Within PBE+D3(BJ), GaB5N3P3 in Amm2 (under an applied pressure of 1.5 GPa) is found to have a largest P–ligand distance in the first coordination shell of 1.984 Å and a ΔV/V0 of -4.601 %. Within PBE, In3NPAs in Cm (+1.6% uniaxial strain along [001]) is found to have a largest P–ligand distance in the first coordination shell of 2.588 Å and an average strain perpendicular to the loading direction of -0.570 %. ferroelectric CsH2PO4 ((001) plane strained biaxially by -1.6%) was studied in PBEsol, where its largest P–ligand distance in the first coordination shell equals 1.570 Å and its strain perpendicular to the (001) plane equals 1.496 %. WP2 in C2/m (at 4.5 GPa) was studied in r2SCAN, where its largest P–ligand distance in the first coordination shell equals 2.740 Å and its ΔV/V0 equals -2.191 %. Rb2AgPO4 in P21/m (at 9 GPa) was studied in PBEsol, where its largest P–ligand distance in the first coordination shell equals 1.558 Å and its ΔV/V0 equals -12.76 %. Within PBEsol, BiPO4 in Cmcm is found to have a largest P–ligand distance in the first coordination shell of 1.560 Å. Within PBEsol, TaNbP2 in Imm2 ((100) plane strained biaxially by +1%) is found to have a largest P–ligand distance in the first coordination shell of 2.530 Å and a strain perpendicular to the (100) plane of -0.829 %. In7P6As in Imm2 (-1.5% uniaxial deformation along [001]) was studied in PBE, where its largest P–ligand distance in the first coordination shell equals 2.583 Å and its average strain perpendicular to the loading direction equals 0.527 %. Bi4P3Cl3 in C2/m (-1.5% biaxial strain in the (001) plane) was studied in PBE+D3(BJ), where its largest P–ligand distance in the first coordination shell equals 2.842 Å and its strain perpendicular to the (001) plane equals 1.565 %. Pb2P2O7 in P2_1/c ((001) plane strained biaxially by +1.5%) was studied in PBEsol, where its largest P–ligand distance in the first coordination shell equals 1.597 Å and its strain perpendicular to the (001) plane equals -0.349 %. Within PBEsol, TaNbAsP in Imm2 (-2.4% biaxial strain in the (010) plane) is found to have a largest P–ligand distance in the first coordination shell of 2.535 Å and a strain perpendicular to the (010) plane of 2.316 %. Within PBEsol, MoFeP in Pnma is found to have a largest P–ligand distance in the first coordination shell of 2.570 Å. In5GaAs2P4 in P1 (-3% uniaxial deformation along [010]) was studied in PBEsol, where its largest P–ligand distance in the first coordination shell equals 2.561 Å and its average strain perpendicular to the loading direction equals 0.837 %. P4S5 in P21/m (at 3 GPa) was studied in r2SCAN+D3(BJ), where its largest P–ligand distance in the first coordination shell equals 2.272 Å and its ΔV/V0 equals -12.21 %. Within PBEsol, InGaPSb in Pmm2 (+2% biaxial strain in the (001) plane) is found to have a largest P–ligand distance in the first coordination shell of 2.587 Å and a strain perpendicular to the (001) plane of -2.009 %. Within PBEsol, InAlPSb in Pmm2 (-3% uniaxial deformation along [001]) is found to have a largest P–ligand distance in the first coordination shell of 2.575 Å and an average strain perpendicular to the loading direction of 1.050 %. Within PBEsol, NbPSe in Immm (+1% uniaxial deformation along [010]) is found to have a largest P–ligand distance in the first coordination shell of 2.576 Å and an average strain perpendicular to the loading direction of -0.276 %. Within PBE, Sc5N4P in C2/m (-1.5% uniaxial deformation along [010]) is found to have a largest P–ligand distance in the first coordination shell of 2.576 Å and an average strain perpendicular to the loading direction of 0.457 %. Within PBEsol, InAuAl2P4 in Pmm2 (-1.6% uniaxial deformation along [010]) is found to have a largest P–ligand distance in the first coordination shell of 2.555 Å and an average strain perpendicular to the loading direction of 0.548 %. Within r2SCAN, Th2P2SeS in P2_1/m (under an applied pressure of 1 GPa) is found to have a largest P–ligand distance in the first coordination shell of 3.215 Å and a ΔV/V0 of -1.041 %. KH2PO3S in Cm ((010) plane strained biaxially by -0.5%) was studied in PBEsol, where its largest P–ligand distance in the first coordination shell equals 1.582 Å and its strain perpendicular to the (010) plane equals 0.301 %. Within PBEsol, MoP2 in C2/m (-1% uniaxial deformation along [010]) is found to have a largest P–ligand distance in the first coordination shell of 2.768 Å and an average strain perpendicular to the loading direction of 0.178 %. Within PBEsol, GaAlP2 in Pmc21 is found to have a largest P–ligand distance in the first coordination shell of 2.374 Å. Within PBEsol, orthorhombic Co2P (-2.25% uniaxial deformation along [001]) is found to have a largest P–ligand distance in the first coordination shell of 2.499 Å and an average strain perpendicular to the loading direction of 0.909 %. Within PBEsol, Ga2Al2PAs3 in Cm (-2% uniaxial deformation along [100]) is found to have a largest P–ligand distance in the first coordination shell of 2.392 Å and an average strain perpendicular to the loading direction of 0.438 %. In2GaAl2P5 in Cm (-1% biaxial strain in the (010) plane) was studied in PBE, where its largest P–ligand distance in the first coordination shell equals 2.559 Å and its strain perpendicular to the (010) plane equals 0.639 %. Within PBE+D3(BJ), ZrPtP2Cl2 in Pm (-0.5% uniaxial deformation along [100]) is found to have a largest P–ligand distance in the first coordination shell of 2.735 Å and an average strain perpendicular to the loading direction of 0.235 %.